| formula | system | method | remark | result |
|---|---|---|---|---|
| Si(100)-(2×1), with one OH and one H on each dimer, and every OH on the same side of the row | reaction Si-H* + Ru(tmm)(CO)3 → Si-Ru(CO)3(tmm·H)* (Ru(tmm)(CO)3 = tricarbonyl(trimethylenemethane)ruthenium), 1.18 nm² cell | r²SCAN+rVV10 | this method missed its lab check on barriers; from a constrained structure, not a true saddle | activation barrier (from the adsorbed state) 1.66 eV; transition-state energy (relative to the separated reactants) 1.09 eV |
| clean Rh(111) | reaction [C4H9S]* + MoCl5 → Cl* + [C4H9S]MoCl4 at a full inhibitor layer of butanethiol (bound by BuSH → C4H9S* + ½ H2; 7.0 per nm²), less one molecule per cell,, 0.99 nm² supercell | r²SCAN+rVV10 | not checked against measurements; a higher saddle may lie on the way; a lower path may exist; from a constrained structure, not a true saddle; r2SCAN+rVV10's magnetism here may be an artefact; the adsorbed precursor is ionized, so this holds only at about one per cell; the reference layer relaxed to a lower form; the true top may be higher | activation barrier (from the adsorbed state) 3.44 eV |
| β-Si3N4(0001) with 6.0 OH and 6.0 NH per nm², carrying the product of O-H* + Ru(PhEt)(Et-chd) → O-Ru(PhEt)(Et-chd·H)* | reaction Ru(PhEt)(Et-chd·H)* + H2 → RuH(PhEt)* + Et-chd·H2, 1.50 nm² supercell | optB88-vdW//r²SCAN+rVV10 | not checked against measurements; a lower path may exist; the slab has a lower form | activation barrier (from the adsorbed state) 0.77 eV; transition-state energy (relative to the separated reactants) 0.63 eV |
| disordered RuO2 layer on Ru(0001), with 3.8 OH per nm² (a model of ruthenium's native oxide), carrying the product of WF6 → WF5* + F* (with further changes of bonds) | reaction WF5* + H2 → WHF4* + HF, 1.57 nm² supercell | r²SCAN+rVV10 | not checked against measurements; one patch of a glass that a learned potential made; the precursor's own reaction is doubtful | activation barrier (from the adsorbed state) 1.58 eV; transition-state energy (relative to the separated reactants) 1.48 eV; reaction energy (from the separated reactants to the adsorbed products) 1.11 eV; reaction energy (from the separated reactants to the separated products) 1.52 eV; desorption energy of the gaseous product 0.41 eV |
| clean Cu(100) | reaction Ru(EtCp)2 → C14H17Ru* + H* (by C-H scission; Ru(EtCp)2 = bis(ethylcyclopentadienyl)ruthenium) at a full inhibitor layer of (dimethylamino)trimethylsilane (bound by SiMe3(NMe2) → SiC5H14N* + ½ H2; 2.0 per nm²), less one molecule per cell,, 1.01 nm² supercell | optB88-vdW//r²SCAN+rVV10 | not checked against measurements; crowded by its periodic images | activation barrier (from the adsorbed state) 1.30 eV |
| clean Ru(0001) | reaction Hf(MeCp)2Me2 → HfC7H10* + C6H7* + CH3* (in which further bonds part too; Hf(MeCp)2Me2 = dimethylbis(methylcyclopentadienyl)hafnium), 1.57 nm² supercell | RPBE//r²SCAN+rVV10 | r2SCAN+rVV10 missed its lab check on barriers; a higher saddle may lie on the way; a lower path may exist; other bonds change too; the adsorbed molecule has a nearly broken bond; the saddle may be that of another motion | activation barrier (from the adsorbed state) -0.03 eV |
| hydroxylated m-ZrO2(-111) with 4.5 nm⁻² bridging OH, after O-H* + MoO2Br2 → O-MoO2Br* + HBr | reaction MoO2Br* + H2 → MoHOBr(OH)*, 1.33 nm² supercell | rev-vdW-DF2//r²SCAN+rVV10 | not checked against measurements | activation barrier (from the adsorbed state) 1.72 eV; transition-state energy (relative to the separated reactants) 1.58 eV; reaction energy (from the separated reactants to the adsorbed products) 0.46 eV |
| clean tetragonal W2N(001) with a β-Mo2N-type structure | reaction Hf(NMe2)4 → C8H23HfN4* + H* (by C-H scission, on the surface's metal atoms; Hf(NMe2)4 = tetrakis(dimethylamido)hafnium), 1.46 nm² supercell | optB88-vdW//r²SCAN+rVV10 | r2SCAN+rVV10 missed its lab check on barriers; its electronic state is in doubt; the slab has a lower form | activation barrier (from the adsorbed state) 0.49 eV; transition-state energy (relative to the separated reactants) -3.64 eV |